Within r2SCAN, neutral scandium on the magnesium site (ScMg) in CrScMgS4 (Imma) (28-atom cell) is found to have a net spin moment of the cell of 13 μB and a largest spin moment on one atom of 3.105 μB.

Vanadium incorporated on the titanium sublattice in InPt9Ti2 (P4/mmm) (1 in 4) was studied in PBEsol (remark: doubtful), where its net spin moment of the cell equals 0.664 μB.

Within r2SCAN, Br substituting for O (site 1 of 2) in Sr2MnAsO6 (I4/m) (1 in 24) is found to have a net spin moment of the cell of 17 μB and a largest spin moment on one atom of 3.695 μB.

Zinc incorporated on the lithium sublattice (ZnLi) in CuBa2LiP2 (P-6m2) (1 in 4) was studied in LDA (remark: doubtful), where its net spin moment of the cell equals 0.257 μB and its largest spin moment on one atom equals 0.012 μB.

Carbon incorporated on the oxygen sublattice (CO) (site 1 of 2) in trirutile Ta2ZnO6 (1 in 24) was studied in PBEsol, where its net spin moment of the cell equals 2 μB.

Gold incorporated on the magnesium sublattice (AuMg) (site 2 of 3) in MoMg3O6 (R3) (8.33% Au) was studied in r2SCAN, where its net spin moment of the cell equals 1 μB and its largest spin moment on one atom equals 0.462 μB.

Ti substituting for Mn in Rb2MnF5 (P4/mmm) (1 in 4) was studied in r2SCAN (remark: doubtful: the moment doesn't fit the electron count, so bands are partly filled on this k-mesh), where its net spin moment of the cell equals 4.684 μB and its largest spin moment on one atom equals 4.182 μB.

Strontium incorporated on the calcium sublattice (SrCa) in CoCa2TeO6 (P21/c) (1 in 8) was studied in PBEsol, where its net spin moment of the cell equals 12 μB and its largest spin moment on one atom equals 2.493 μB.

Within HSE06+D3(BJ), phosphorus incorporated on the silicon sublattice (PSi) in CuSiO3 (Pmma) (25% P) (remark: not the ground state) is found to have a net spin moment of the cell of 3 μB.

A neutral missing arsenic atom (VAs) in Al3AsSb2 (I-4m2) (54-atom cell) was studied in r2SCAN (remark: doubtful), where its net spin moment of the cell equals 0.500 μB and its largest spin moment on one atom equals 0.039 μB.

Iron incorporated on the molybdenum sublattice (FeMo) (site 3 of 3) in Mo3WS6Te2 (P3m1) (16.7% Fe) was studied in LDA+U, where its net spin moment of the cell equals 2.055 μB and its largest spin moment on one atom equals 2.606 μB.

Within vdW-DF2, cobalt incorporated on the bismuth sublattice (Co_Bi) in dreyerite (VBiO4) (1 in 8) is found to have a net spin moment of the cell of 4 μB and a largest spin moment on one atom of 2.874 μB.

Within PBEsol, a neutral missing indium atom (VIn) (site 1 of 3) in AlIn3Sc4N8 (R3m) (48-atom cell) (remark: doubtful: the moment doesn't fit the electron count, so bands are partly filled on this k-mesh) is found to have a net spin moment of the cell of 1.187 μB and a largest spin moment on one atom of 0.264 μB.

Within r2SCAN, a neutral gallium interstitial (Ga_i) in Al3Ga2InP6 (P-4m2) (24-atom cell) (remark: doubtful) is found to have a net spin moment of the cell of 0.250 μB and a largest spin moment on one atom of 0.032 μB.

Phosphorus incorporated on the tellurium sublattice (PTe) in Rb3FrTe2 (P-4m2) (1 in 8) was studied in PBEsol, where its net spin moment of the cell equals 1 μB and its largest spin moment on one atom equals 0.739 μB.

Within PBEsol, Ag substituting for Ge in ZrGeO4 (I41/a) (1 in 4) is found to have a net spin moment of the cell of 1 μB and a largest spin moment on one atom of 0.274 μB.

Se substituting for Cl in Rb3LaCl6 (R-3) (1 in 18) was studied in r2SCAN, where its net spin moment of the cell equals 1 μB and its largest spin moment on one atom equals 0.742 μB.

Within r²SCAN+rVV10, Co substituting for Nb in fergusonite YNbO4 (C2/c) (1 in 4) is found to have a net spin moment of the cell of 4 μB and a largest spin moment on one atom of 2.484 μB.

Within r²SCAN+rVV10, selenium incorporated on the sulfur sublattice (SeS) (next to 3 Cd and 1 Mn) in MnCd4S5 (I-4) (1 in 15) is found to have a net spin moment of the cell of 15 μB and a largest spin moment on one atom of 4.362 μB.

Within r²SCAN+D3(BJ), Ba substituting for La in MgLa2GeO6 (R-3) (1 in 6) is found to have a net spin moment of the cell of 0.979 μB and a largest spin moment on one atom of 0.172 μB.

Within mTASK, a neutral Ga vacancy in GaAl3P3Sb (P3m1) (32-atom cell) (remark: doubtful: the moment doesn't fit the electron count, so bands are partly filled on this k-mesh) is found to have a net spin moment of the cell of 1.222 μB and a largest spin moment on one atom of 0.352 μB.

Lithium incorporated on the cobalt sublattice (LiCo) in WCoGdNaO6 (P21) (1 in 4) was studied in HISS, where its net spin moment of the cell equals 38 μB and its largest spin moment on one atom equals 6.936 μB.

Within PBEsol, a neutral missing lanthanum atom (VLa) (site 2 of 2) in bixbyite La2O3 (40-atom cell) is found to have a net spin moment of the cell of 3 μB and a largest spin moment on one atom of 0.152 μB.

Be8PO7 (Cm) (far pair) was studied in TPSS (remark: doubtful: the run may have ended in a false, metastable or unconverged electronic or spin state), where its net spin moment of the cell equals 0.483 μB and its largest spin moment on one atom equals 0.092 μB.